First-principles data

the step ZrBr<sub>4</sub>* + SiCl<sub>3</sub>* → ZrBr<sub>3</sub>* + SiBrCl<sub>3</sub>* on the Si-terminated (021) facet of ZrSi<sub>2</sub> (axes c < a < b) was studied in harmonic transition-state theory on rev-vdW-DF2 (remark: this method missed its lab check on barriers; close to its periodic image, so may depend on the cell's size; only an estimate, as no saddle converged; further bonds break past the saddle), where its log10 of the forward rate constant in s⁻¹ (200 °C, per site at unit coverages) equals -1.6, its log10 of the forward rate constant in s⁻¹ (300 °C, per site at unit coverages) equals 0.9, its log10 of the forward rate constant in s⁻¹ (400 °C, per site at unit coverages) equals 2.6 and its log10 of the backward rate constant in s⁻¹ (300 °C, per site at unit coverages) equals 9.1.
cubic indium(III) antimonide (space group #216) (in shear on (111) along [11-2], other stresses relaxed) was studied in RPBE (remark: not checked against measurements), where its engineering shear strain at the peak stress equals 31.5 %.
the metathesis reaction AlH<sub>2</sub>(CH<sub>3</sub>) + BH<sub>3</sub> → AlH<sub>3</sub> + BH<sub>2</sub>CH<sub>3</sub> in the gas phase was studied in ωB97X-D3(BJ), where its Al-H distance (new bond in the first product) equals 1.59 Å, its Al-H Mayer bond order (new bond in the first product) equals 0.95, its Hirshfeld charge on the Al in the first product equals 0.49 e, its B-C distance (new bond in the second product) equals 1.56 Å, its B-C Mayer bond order (new bond in the second product) equals 1.16 and its Hirshfeld charge on the B in the second product equals 0.18 e.
Within GGA-PBEsol, ZrO<sub>2</sub> in the monoclinic P21/c structure with 3.12% O-site vacancies, uncompensated (clamped to the polar phase's (111) plane at 0% biaxial strain, in its own lowest orientation, Zr32O62 cell) (remark: not checked against measurements; the monoclinic phase is strongly distorted) is found to have an energy relative to the polar Pca21 film of 40.9 meV per formula unit.
A C atom (bonded to H, 2 C and Pt; one of 3 alike) of intact adsorbed Pt(MeCp)Me3 on amorphous Al2O3 with 7.2 F per nm² (coverage 0.90 per nm²) was studied in r2SCAN ΔSCF on r2SCAN+rVV10 geometries (remark: not checked against measurements; one small patch, and a learned potential made the glass; the surface is metastable, as it has a lower form), where its core-level C 1s binding-energy shift (relative to C bonded to H, 2 C and Pt in gaseous Pt(MeCp)Me3, a mean over 3 such atoms) equals 0.66 eV, its initial-state part of the C 1s shift (relative to C bonded to H, 2 C and Pt in gaseous Pt(MeCp)Me3, a mean over 3 such atoms) equals 1.42 eV and its final-state (screening) part of the C 1s shift (relative to C bonded to H, 2 C and Pt in gaseous Pt(MeCp)Me3, a mean over 3 such atoms) equals -0.76 eV.
the short-circuited Re(0001)/Pca2_1-Hf<sub>0.5</sub>Zr<sub>0.5</sub>O<sub>2</sub>(001)/Re(0001) heterostructure (8 cation planes thick, ordered alloy, hcp Re strained to fit the film, abrupt single-domain model, polarization counted from cubic fluorite) was studied in PBEsol with a finer k-mesh on r2SCAN+rVV10 geometries (remark: the same calculation in r2SCAN+rVV10 missed its lab check; the electrode is strained by up to 5.5%; includes any change in the interface's bonding), where its change in the electron barrier on polarization switching (pointing away from the electrode minus toward it) equals -0.86 eV.
Within r²SCAN, an ordered alloy with Sn substituting for 1 of 16 Ge atoms in germanium (space group #227) (neutral Ge15Sn cell of symmetry R3m) (remark: good to about 1 Å³) is found to have a volume change per Sn atom (from the pure host) of 11.6 Å³.
oxygen-vacancy–nitrogen complex near the interface of an amorphous SiO<sub>2</sub> film on amorphous InGaZnO<sub>4</sub> (0.8 Å into the amorphous InGaZnO4 from interface 1) was studied in TASK (remark: one site in one model; includes a wider rearrangement of the stack; an unsure charge correction; the same calculation in HSE06 missed its lab check), where its transition level above valence band of amorphous InGaZnO4 (+5/0) equals 1.26 eV and its transition level above valence band of amorphous InGaZnO4 (+5/-1) equals 1.27 eV.
Within r²SCAN, a free-standing 0.79 nm diameter [110] nanowire of Al3Zr (space group I4/mmm) (D023 structure, 16 atoms per repeat, as Al12Zr4) (remark: this method missed its lab check on elements' work functions; magnetic here, unlike the bulk, perhaps spuriously) is found to have a work function of 3.97 eV.
An H on metal at an O vacancy holding one H (charge -1; with two electrons trapped on metals) in amorphous indium gallium zinc oxide with an atomic ratio of In:Ga:Zn = 4:1:1 was studied in r²SCAN (remark: such values missed their lab check, which had only other elements; a learned potential made the glass; most sites may ionize in a larger cell; some sites aren't minima in HSE06; some sites include a lasting rearrangement of the glass; most sites are probably less stable than at charge +1), where its size of the quadrupole coupling C_Q of ²H (mean over 23 sites) equals 0.059 MHz, its size of the quadrupole coupling C_Q of ²H (lowest of 23 sites) equals 0.027 MHz, its size of the quadrupole coupling C_Q of ²H (highest of 23 sites) equals 0.095 MHz, its scatter (1σ) of the size of the quadrupole coupling C_Q of ²H (over 23 sites) equals 0.017 MHz, its size of the quadrupole coupling C_Q of ²H (mean over the 3 sites where it's bonded to 1 In) equals 0.061 MHz and its size of the quadrupole coupling C_Q of ²H (mean over the 6 sites where it's bonded to 2 In) equals 0.060 MHz.
The ligand transfer F* + BCl3 → Cl* + BFCl2, which hands Cl to a top La atom (originally bonded to 9 F; already with 1 Cl in place of as many F) on LaF<sub>3</sub>(0001) facet (1.33 nm² cell) was studied in RPBE//r2SCAN+rVV10 (remark: not checked against measurements; other bonds change too), where its reaction energy (from the separated reactants to the separated products) equals -0.43 eV, its reaction energy (from the separated reactants to the adsorbed products, before desorption) equals -0.23 eV and its desorption energy of the gaseous product equals -0.20 eV.
Within HSE06 on r2SCAN+rVV10 geometries, polar Pca2₁ ZrO<sub>2</sub> with cation-site fractions of 6.25% Ca and 12.5% Nb (stress-free, one quasi-random Zr26Nb4Ca2O64 cell, lowest unconstrained path found for polarization reversal in 32 formula units) is found to have a calculated band gap (at the transition state) of 4.7 eV.
Ta_ads on Si-terminated C40-TaSi<sub>2</sub>(10-12) (ideal cut, lowest-energy termination) was studied in RPBE (remark: the same calculation in r2SCAN missed its lab check on pure metals' adatoms; its lowest form is Ta on Si's site plus Si adatom; a lower path may exist; uses lower magnetic states in which it wasn't relaxed; this ideal face wouldn't be stable in equilibrium), where its migration barrier (along [010]) equals 1.65 eV, its activation energy of diffusion, formation plus migration (along [010], stoichiometric crystal at 300 °C) equals 3.03 eV, its migration barrier counted from the lowest metastable state on its path (along [010]) equals 1.17 eV, its saddle-point energy relative to the unreconstructed defect (along [010]) equals 1.10 eV, its migration barrier (across [010]) equals 2.60 eV and its activation energy of diffusion, formation plus migration (across [010], stoichiometric crystal at 300 °C) equals 3.98 eV.
2% biaxially tensile-strained free-standing ML 2H-WS<sub>2</sub> containing one P_S defect was studied in HSE (remark: such values missed their lab check), where its transition level above valence band (0/-1) equals 0.63 eV, its transition level below conduction band (0/-1) equals 1.24 eV and its transition level relative to the vacuum level (0/-1) equals -5.39 eV.
An ordered monolayer of the thiol C10H5F17S (R-SH → RS* + H*, R = 1H,1H,2H,2H-perfluorodecyl, H* on a surface anion) on bare tetragonal SrTiO3(001), TiO2-ended (2.2 molecules per nm², 2 per cell) was studied in rev-vdW-DF2, where its number of gauche bonds in the tails equals 1 per cell, its mean number of bonds to the surface equals 1.5 per molecule, its mean bond length from the molecule's S to the surface's Ti equals 2.34 Å and its bond length from the molecule's F to the surface's Ti equals 2.45 Å.
the aqueous conversion of [Cu(C10H13N2O8)]⁻ (distorted octahedral, doublet, ligand bound by 2 amine N and 4 carboxyl O, protonated at carboxyl O) to [Cu(C10H13N2O8)(H2O)]⁻ (square pyramidal, doublet, ligand bound by 2 amine N and 2 carboxyl O, protonated at carboxyl O) (balanced by liquid water; ligand, in any protonation state: ethylenediaminetetraacetate) was studied in PBE0-D3(BJ)/SMD//B3LYP-D4 with no outer waters (remark: not checked against measurements), where its standard Gibbs energy change at 25 °C equals 12.6 kJ/mol.